gaseous VCl3I⁺, singlet, cation of: trichloroiodovanadium by ωB97X-D3(BJ) => zero-point energy correction 0.168 eV, lowest harmonic wavenumber ν̃_min 120 cm-1, highest normal-mode frequency (harmonic) 583 cm-1
amorphous Si₃N₄ with 4.3×10¹⁴ cm⁻² NH₂ and 4.3×10¹⁴ cm⁻² NH, reaction SiMe2Cl2 → SiC2H6Cl* + Cl* (SiMe2Cl2 = dichlorodimethylsilane), 1.16 nm² periodic slab, gas held at 10 Pa by transition-state theory on HSE06-D3(BJ)//r2SCAN+rVV10 (remark: r2SCAN+rVV10 missed its lab check on sticking probabilities; its edge-sharing tetrahedra may be unusually reactive; one patch of a glass that a learned potential made; the product can fall back, so it assumes a further step that takes 1 s; the slab has a lower form; with estimated vibrations) => log10(r_net / s⁻¹) per site at 150 °C, competing reactions neglected -3.2, log10(r_net / s⁻¹) per site at 250 °C, competing reactions neglected -4.5, log10(r_net / s⁻¹) per site at 350 °C, competing reactions neglected -6.0, log10(r_net / s⁻¹) per site at 450 °C, competing reactions neglected -7.1
α-cristobalite SiO₂(101) surface with 4.9 single silanol groups per nm², surface O atom (bonded to Si, and to Sn of the adsorbate; level with the adsorbate-free surface's top heavy atom) beside reacted Sn(iPr)(NMe2)3 (turned into C9H27N3Sn (with H2 from the slab, on O)), adsorbate coverage of 0.61 per nm² by PBEsol ΔSCF on r2SCAN+rVV10 geometries (remark: its lab check passed, but had no case like this; other products may be lower) => oxygen 1s ionisation energy referred to the adsorbate-free surface's vacuum level after calibration against a single measured line 536.33 eV, O 1s binding energy shift relative to the substrate peak -1.61 eV
sinoite (Si₂N₂O), Ge(Si), charge 0, atom: N with 2 Si at 1.72 Å and 1 Ge at 1.81 Å, 1.8 Å from the defect by r²SCAN => QTAIM atomic charge of N in the ground state -2.09 e, change in N Bader charge relative to the perfect crystal 0.24 e
amorphous ternary oxide containing indium and zinc in a mole ratio of 5 to 1, O atom (bonded to 3 In and 1 Zn; 3.14 Å from the defect) at an O vacancy (charge 0; the missing O was bonded to 4 In; nearest metals In at 2.0 Å, In at 2.1 Å, In at 2.3 Å, In at 2.4 Å and In at 3.5 Å) by r²SCAN (remark: not checked against measurements; a learned potential made the glass; it may ionize in a larger cell; with the core hole its sign may differ) => initial-state chemical shift of the O 1s binding energy from its mean in the defect-free film 0.18 eV, defect-induced initial-state shift in the O 1s binding energy of the same atom -0.13 eV
gaseous BH3(SMe2), name: (dimethyl sulfide)trihydridoboron by binary-encounter-Bethe (BEB) theory on Hartree-Fock orbitals with an ωB97M-V threshold (remark: not checked against measurements) => total electron ionization cross section at 12 eV 0.393 Å², total electron ionization cross section at 15 eV 1.70 Å², total electron ionization cross section at 20 eV 4.41 Å², total electron ionization cross section at 30 eV 8.52 Å², total electron ionization cross section at 50 eV 11.7 Å², total electron ionization cross section at 70 eV 12.2 Å²
interstitial H in amorphous InGaZnO4 of low density (4.75 g/cm³), 168-atom sample no. 4 by HISS (remark: a learned potential made the glass; the activation energy is too high, to judge by measurements) => long-range Em from the lowest-energy site in the +1 charge state 1.69 eV
the reaction MoO(OH)* + H* → MoO* + H2O* on Si-terminated tetragonal MoSi2(112) by r2SCAN+rVV10//rev-vdW-DF2 (remark: this method puts whole depositions too far uphill) => reaction energy for separately adsorbed reactants and products 1.21 eV
substitutional Ru on the W site in freestanding 2H-WS₂ monolayer by r2SCAN+rVV10 => most stable charge state for EF at midgap 0.00 e
initially bare amorphous HfO2, after adsorbing 7.5 HBr per nm², 1.20 nm² cell by r2SCAN+rVV10 (remark: a rebuilt layer, which a real surface needn't reach; one patch of a glass that a learned potential made) => broken backbonds per supercell 6
Si (space group Fd3̄m), (111) cleavage through a layer of substitutional Sb on Si sites, 1.95 Sb atoms/nm² (1 per 4 primitive surface cells), charge-neutral supercell, cleaved between atomic layers 2.36 Å apart by PBEsol on rescaled r2SCAN geometries (remark: not checked against measurements) => W_sep(with Sb) − W_sep(pure) per Sb atom for rigid cleavage -1.48 eV, critical stress σc for rigid cleavage, estimated at the r²SCAN peak-stress opening 18.7 GPa, peak traction change Δσ_max/σ_max,0 relative to the pure crystal (estimated at the r²SCAN peak opening) -12.6 %
zinc blende SiC, Se(C), global-minimum configuration found for each charge state by r²SCAN (remark: not checked against measurements) => diagonal component of the isotropic elastic dipole tensor, P11 = P22 = P33 (charge state +2, EF at VBM, positive for lattice expansion) 19.4 eV
O at the (213̄1) twin GB in Ru (hcp), interstitial segregant, 3.21 atoms/nm² of boundary by r²SCAN => minimum O–Ru separation 1.98 Å, Bader partial charge on the O solute -0.99 e, change in grain boundary normal expansion with respect to the clean boundary 0.17 Å
*SiHOH → *OH + *SiH on the Si-terminated (112) facet of tetragonal-phase WSi₂ by harmonic transition-state theory on r2SCAN+rVV10//rev-vdW-DF2 (remark: the same calculation in rev-vdW-DF2 missed its lab check on barriers; a lower minimum than the products' lies just after the saddle) => log10 of the reverse reaction rate per site in s⁻¹ at unit coverages and 300 °C 5.4
Zr_ad on Si/Zr-terminated Zr₂Si(101) (CuAl₂ prototype), bulk-terminated, minimum-surface-energy termination by PBEsol (remark: the same calculation in r2SCAN missed its lab check on pure metals' adatoms; this ideal face wouldn't be stable in equilibrium) => migration barrier along [1̄1̄1] 1.54 eV, Ea of diffusion ∥ [1̄1̄1], formation energy included, stoichiometric crystal at 300 °C 2.14 eV, activation energy for migration across [1̄1̄1] 2.23 eV, sum of formation and migration energies for diffusion across [1̄1̄1], stoichiometric composition at 300 °C 2.84 eV
α-Al₂O₃ (space group R3̄c), (Hᵢ + La(Al)) complex, charge +1, C1 symmetry, atom: the defect's H, with 1 O as neighbours by r²SCAN => highest single-atom vibrational wavenumber with all other atoms frozen 3275 cm-1, Einstein wavenumber along the intermediate principal axis (all other atoms fixed) 1185 cm-1, Einstein wavenumber along the softest principal axis (all other atoms fixed) 667 cm-1